Computed values

C4H4As8 in No. 14 by rVV10 -> mean distance from the As site to its first shell of neighbours 2.394 Å
C4O6 in P21/c by PET-MAD-S 1.6+D3(BJ) (machine-learned potential) -> volume 11.3 Å³ per atom
FePtNi3 in No. 44 by DFT (r2SCAN) -> volume 11.9 Å³ per atom
iron sesquisulfide (Fe2S3) in No. 11 by PBEsol+DMFT -> largest lasting moment of a d shell in the paramagnet 0.493 μB, largest instantaneous moment of a d shell 1.757 μB, mass enhancement of the quasiparticles 1.479
Ti3In5 in No. 47 by DFT (r2SCAN) (remark: doubtful: it includes the strain energy of another functional's geometry) -> formation energy -0.18 eV per atom
BaY2Se3 in No. 164, P3m1 order with 33% unlike pairs by DFT (r2SCAN) -> density of states within about 0.4 eV of the Fermi level 0.431 states/eV per atom
C6H12N2S4 in No. 2 by PBEsol+D3(BJ) -> formation energy -0.14 eV per atom
LaCuF6 in No. 166 by mBJ -> magnetic moment 0.25 μB per atom
FePt2Pd in Pmmm by rVV10 -> density of states within about 0.2 eV of the Fermi level 0.981 states/eV per atom, mean Fermi velocity 3.516 10⁵ m/s, spin polarisation near the Fermi level -9.08 %, shear modulus (Hill average) 67.97 GPa, Young's modulus (Hill average) 182.7 GPa, largest spin moment on one atom 3.138 μB
TiMoTaO6 in P-31c by SevenNet-0 (machine-learned potential) -> lowest optical phonon at the zone centre (negative if imaginary) 31.91 cm⁻¹
Hf4V2Ge5 in No. 72 by PET-OMat-S (machine-learned potential) -> lowest optical phonon at the zone centre (negative if imaginary) 63.67 cm⁻¹
HfPt3 in No. 221, on the lattice of CrPt3 by rSCAN -> density of states within about 0.2 eV of the Fermi level 0.064 states/eV per atom